ZrHfO4 [Pc], (N(O) + Al(Hf)) complex, atomically ordered alloy, global-minimum geometry for each charge state q by DD-r2SCAN (remark: the supercell may bias an open shell's anisotropy; not checked against measurements) => minimum principal component of the elastic dipole tensor, charge state +1, Fermi level at the valence band maximum (positive for expansion) 0.8 eV, intermediate principal value of the elastic dipole tensor (positive = expansive) for charge state +1, Fermi level at the VBM 2.0 eV, P_max(q = +1, E_F = E_VBM), largest eigenvalue of the elastic dipole tensor (positive = expansion) 4.1 eV
zinc-blende GaP, V(Ga), charge 0, spin 3/2, about Td symmetry, nucleus: P with 4 Ga at 2.36 to 2.38 Å, 3.9 Å from the atom with the most spin, mean of 12 alike by HSE06 (remark: the isotropic part lacks core polarization) => ³¹P principal hyperfine coupling constant (smallest in magnitude) 5.78 MHz, ³¹P principal hyperfine coupling constant (intermediate in magnitude) 6.03 MHz, strongest principal phosphorus-31 hyperfine coupling 21.8 MHz
a-GaF3, reaction Ga* + 3 F* + 3 Hhfac(g) → Ga vacancy + Ga(hfac)3(g) + 3 HF(g) at a top Ga atom (originally bonded to 5 F), cell area 1.39 nm² by HSE06-D3(BJ)//r2SCAN+rVV10 (remark: r2SCAN+rVV10 missed its lab check on which materials etch; one site of one small amorphous model) => energy of the overall reaction per atom removed 1.36 eV
Ni(CO)4 on Al/Ni-terminated NiAl(110) with 22.4 preadsorbed Ni atoms per nm², A = 0.94 nm² by r2SCAN+rVV10//rev-vdW-DF2 (remark: the same calculation in rev-vdW-DF2 missed its lab check on clean surfaces; the surface itself rearranges; may include the slab's own magnetism; an adsorbed state may be short-lived; it may split as it lands; it binds differently on the clean surface) => coverage-induced change in adsorption energy from the clean surface (positive if weaker) -2.32 eV
Si-I, Ta(Si), charge 0, spin 1/2, about D2d symmetry, nucleus: Ta with 4 Si at 2.51 Å, part of the defect and with the most spin by HSE06 => net spin within the atom's Voronoi cell 0.726 electrons, net s-electron spin within the atom's projector augmented-wave sphere 0.138 electrons, local p-channel spin population (PAW-sphere projection) -0.001 electrons, atomic d spin population ρ_d (PAW sphere) 0.555 electrons, f-electron spin density integrated over the atomic PAW sphere -0.001 electrons
OH-terminated a-WO3 (4.1 OH/nm²) as a model for tungsten native oxide, reaction MoOF4 → MoOF3* + F*, 1.46 nm² periodic slab, gas held at 10 Pa by transition-state theory on rev-vdW-DF2//r2SCAN+rVV10 (remark: this method missed its lab check on sticking probabilities; one patch of a glass that a learned potential made; other bonds change too; with estimated vibrations) => decadic logarithm of the rate coefficient in s⁻¹ for reaction out of the adsorbed state at 250 °C 9.0
pair of neutral Si and Rh atoms in vacuum, classical trajectories on the repulsive branch of the lowest potential curve found, at the stated c.m. energy by scalar-relativistic r2SCAN (remark: not checked against measurements) => transport cross-section σ_tr at E = 100 eV 3.57 Å², transport cross-section σ_tr at E = 300 eV 2.24 Å², transport cross-section σ_tr at E = 1000 eV 1.13 Å², transport cross-section σ_tr at E = 3000 eV 0.545 Å²
Pca2₁ Hf0.5Zr0.5O2 with Lu on 3.12% and Ta on 3.12% of the cation sites, zero stress, one Hf15Zr15LuTaO64 special quasirandom structure (SQS) by r2SCAN => direction-averaged clamped-strain static permittivity 23.8, ε_11^S (static, a = long axis) 20.7, ε_b at fixed strain (static) 26.0, static relative permittivity ε_r along the polar c-axis at constant strain 24.7
monoclinic ZrO2 [P21/c], Ni on Zr's site by r2SCAN => QTAIM charge of the Ni atom with the defect in the +2 charge state 1.59 e, QTAIM charge of the Ni atom with the defect in the 0 charge state 1.56 e, QTAIM charge of the Ni atom with the defect in the -1 charge state 1.47 e, QTAIM charge of the Ni atom with the defect in the -2 charge state 1.33 e, QTAIM charge of the Ni atom with the defect in the -3 charge state 0.83 e
N on O's site in amorphous InGaZnO4, at an O site originally bonded to Zn at 1.97 Å, Ga at 2.01 Å, In at 2.11 Å, In at 2.54 Å by HSE06 (relaxed in HSE06) (remark: a learned potential made the glass; not checked against measurements, and a related check on crystals missed; the RPA puts such levels lower in energy; one site in one model) => (+/-) CTL below the CBM 0.89 eV
clean TiN(100) slab, C atom (bonded to O and Ru, and to Ti of the surface) of intact adsorbed tricarbonyl(1,3-cyclohexadiene)ruthenium, at a coverage of 0.86/nm² by RPBE ΔSCF on r2SCAN+rVV10 geometries (remark: its lab check passed, but had no case like this) => E_B(C 1s) (E_F = 0, calibrated to one experimental line) 284.85 eV
P42/nmc-phase ZrO2 whose cation sites are 6.25% Al and whose O sites are 1.56% vacant, the vacancies compensating the dopant, on a (111) polar-phase template at -2% epitaxial strain, in its own energetically favored orientation, one Zr30Al2O63 quasirandom configuration by r2SCAN+rVV10 => ⟨Z*⟩ of Al 3.29 e, ⟨Z*⟩ of Zr 5.34 e, ⟨Z*⟩ of O -2.65 e
p(2×2) asymmetric-dimer reconstruction of clean Ge(100), surface Ge atom (bonded to 3 Ge, and to Cl of the adsorbate; 0.5 Å below the adsorbate-free surface's top heavy atom) beside reacted SiHCl3 (split into Cl2HSi (on Ge) and Cl (on Ge)), at a coverage of 0.78/nm² by r2SCAN+rVV10 (remark: other products may be lower) => minimum bond distance r_min(Ge–Ge) 2.46 angstrom, d_max(Ge–Ge) 2.51 angstrom, bond length between surface Ge and adsorbate Cl 2.20 angstrom
amorphous InGaZnO_x (In/Ga/Zn molar ratio 10/1/1), Zn atom (bonded to 4 O; 3.39 Å from the defect) at an O vacancy (charge 0; the missing O was bonded to 4 In; nearest metals In at 2.0 Å, In at 2.0 Å, In at 2.5 Å, In at 3.0 Å and Zn at 3.4 Å) by r2SCAN (remark: not checked against measurements; a learned potential made the glass; it may ionize in a larger cell; with the core hole its sign may differ) => ΔE_B(Zn 1s, initial state) with respect to the pristine-film Zn average 0.30 eV, defect-induced initial-state shift in the Zn 1s binding energy of the same atom 0.02 eV
IrAl(110)/Pca2_1-HfO2(001)/IrAl(110) heterostructure under short-circuit boundary conditions, film: 8 cation layers, single domain, electrodes: CsCl-type IrAl strained to film, interfaces: abrupt, polarization reference: cubic fluorite by PBEsol on r2SCAN+rVV10 geometries (remark: not checked against measurements; sensitive to the k-mesh) => out-of-plane internal field E_int in the film (positive if parallel to the polarization) 0.1 MV/cm
Hf(CH3)2* on Hf/N-terminated HfN(100) by rev-vdW-DF2 => shortest adsorbate-to-substrate Hf–N bond distance 2.06 angstrom, shortest Hf(adsorbate)–Hf(surface) bond length 3.08 angstrom, shortest adsorbate-to-substrate C–Hf bond distance 2.50 angstrom, hafnium–carbon bond length in the adsorbate 2.26 angstrom, longest C–H bond in the adsorbed species 1.13 angstrom
the reaction Ta(CH3)* → Ta* + CH3* on Al-terminated Al3Ta(110) by harmonic transition-state theory on rev-vdW-DF2 (remark: this method missed its lab check on barriers) => log10 of the forward rate constant in s⁻¹ at 200 °C 2.7, log10 of the forward rate constant in s⁻¹ at 300 °C 4.4, log10 of the forward rate constant in s⁻¹ at 400 °C 5.6, lg(k_rev/s⁻¹) at 300 °C, site-normalised, unit coverages 8.4
YSi [Cmcm], Y(i), interstitial void site, not a split interstitial, lowest-energy configuration found by PBEsol + dilute-defect thermodynamics (remark: not checked against measurements) => apparent defect formation energy at 300 °C, stoichiometric composition 6.17 eV, Arrhenius formation energy at 300 °C in Si-rich material (0.2 at.% excess Si) 7.43 eV, Arrhenius formation energy at 300 °C in Y-rich material (0.2 at.% excess Y) 3.88 eV
Ru(0001) surface, no adsorbates or surface termination groups, reaction Me* + H* → CH4 (ligand's removal by adsorbed hydrogen; following CH4 → Me* + H*), surface supercell of 1.01 nm² by transition-state theory on rev-vdW-DF2//r2SCAN+rVV10 (remark: not checked against measurements) => base-10 logarithm of the barrier-crossing rate constant in s⁻¹ at 100 °C -0.8, base-10 logarithm of the barrier-crossing rate constant in s⁻¹ at 200 °C 2.5, base-10 logarithm of the barrier-crossing rate constant in s⁻¹ at 300 °C 4.6, base-10 logarithm of the barrier-crossing rate constant in s⁻¹ at 400 °C 6.1
peroxide O-O bond arising from self-trapping of holes (net charge +2) in amorphous In-Ga-Zn-O with [In]:[Ga]:[Zn] = 3:1:1, on atoms within a few Å of an O site at the top of the valence band, originally bonded to Zn at 1.98 Å, Ga at 2.01 Å, In at 2.14 Å, In at 2.27 Å, Fermi level at the conduction band minimum, against the perfect film by DD-PBE0 (remark: a learned potential made the glass; not checked against measurements, and a related check on crystals missed; one site in one model) => charged-state formation energy (q = +2) 3.23 eV
gaseous B(SiCl3)Cl2⁺, doublet, cation of: dichloro(trichlorosilyl)borane by ωB97X-D3(BJ) => boron–silicon distance 2.445 angstrom, r(B-Cl) (center to ligand) 1.669 angstrom, Cl-B-Cl bond angle 140 deg, Cl-B-Si bond angle 110 deg
ScF⁺ → F⁺ + Sc (gas phase) by ωB97M-V//ωB97X-D3(BJ) (remark: not checked against measurements) => dissociation energy D_0 17.08 eV
reaction of ZrF4 with HCl to form ZrClF3 and HF in the gas phase by ωB97X-D3(BJ) => length of the reacting Zr–F bond in the first reactant 1.90 angstrom, Mayer's bond order for the reacting zirconium-fluorine bond in the first-listed reactant 0.92, Hirshfeld stockholder charge of the first reactant's zirconium atom 1.06 e, H–Cl bond length (reacting bond, second reactant) 1.28 angstrom, Mayer bond order of the second reactant's reacting hydrogen–chlorine bond 0.99
Cl-terminated Si0.5Ge0.5(100)-(2×1) (one Cl per dimer atom), reaction Cl* + AsH3 → AsH2* + HCl, supercell area of 1.22 nm² by rev-vdW-DF2//r2SCAN+rVV10 (remark: r2SCAN+rVV10 missed its lab check on barriers; one random arrangement of the alloy) => barrier height measured from the adsorbed state 0.99 eV, E_TS relative to the separated reactants 0.85 eV
adatom of oxygen on the (110)-oriented rhodium surface, 1.6 O/nm², most stable site by RPBE on rescaled rev-vdW-DF2 geometries (remark: the same calculation in rev-vdW-DF2 missed its lab check on pure metals) => ΔE_ads for H2O(g) + * → O* + H2(g) (negative if exothermic) 0.43 eV
splitting of CH3C(C)CH* into co-products CH3CC* and CH* on the (110) face of tungsten by rev-vdW-DF2 (remark: not checked against measurements) => Δ_rE for separately adsorbed species -1.24 eV
Nb at the Mo(110)/TiN(111) coincidence interface with N-terminated TiN, solute coverage 1 atom per 0.98 nm², 14:13 coincidence cell, 0.8° rotation, TiN strained 0.2% and -2.7% by RPBE (remark: not checked against measurements; an idealized interface, with no sites tried inside the TiN) => E_seg,min (from a bulk Mo substitutional site, negative if bound) -0.63 eV
pristine (110) facet of GaAs, recoil ejection of As from the surface, kick 25° from the outward normal at a random open azimuth to the As atom, which has 3 As-Ga bonds to the surface and is outermost, 1.35 nm² cell at 0 K, one trajectory after a recoil of 9.215 eV by r2SCAN molecular dynamics => normal kinetic energy of the As atom at 123.11 fs 1.06 eV, normal kinetic energy of the As atom at 159.6 fs 0.73 eV, normal kinetic energy of the As atom at 194.37 fs 0.63 eV
N on O's site in amorphous In-Ga-Zn oxide (In:Ga:Zn = 2:1:2), at an O site originally bonded to Ga at 1.80 Å, Zn at 1.96 Å, In at 2.10 Å by HSE06 (relaxed in HSE06) (remark: a learned potential made the glass; not checked against measurements, and a related check on crystals missed; one site in one model) => (+/0) CTL below the CBM 1.21 eV, (0/-) CTL below the CBM 0.54 eV, (+/-) CTL above the VBM 1.42 eV, (+/0) CTL above the VBM 1.09 eV, (0/-) CTL above the VBM 1.76 eV
indium at the [1-10] tilt Σ3 (111) symmetric coincidence-site-lattice grain boundary in BCC Mo, areal solute density 1/0.69 nm⁻² by RPBE (remark: only its sign in r2SCAN was checked against measurements) => change in Griffith work of interfacial separation per solute atom (Rice-Wang, negative if embrittling), solute at the energetically preferred site on either fracture surface -1.24 eV
the gas-phase reaction Hf(OiPr)4 → Hf(OH)(OiPr)3 + propene by r2SCAN-D4//PBE0-D3(BJ) (remark: not checked against measurements) => enthalpy of activation at 298 K (one step) 244.4 kJ mol⁻¹
α-cristobalite SiO2(101) with 4.9 single silanols per nm², Hf atom (in C7H11HfO2; bonded to 2 O and 5 C, and to O of the surface) of the adsorbed product of the step O-Hf(MeCp)2(OMe)* + H2O → O-Hf(MeCp)(OH)(OMe)* + MeCpH (earlier: Hf(MeCp)2Me(OMe) binds at O-H and loses Me as CH4), coverage 0.61 per nm² by PBEsol ΔSCF on r2SCAN+rVV10 geometries (remark: its lab check passed, but had no case like this; its calibration, in a metal, may not carry over; the product may have lower forms; less sure for a transition metal in a compound) => Hf 4f7/2 binding energy (referenced to the vacuum level of the adsorbate-free surface, calibrated to one measured line) 21.82 eV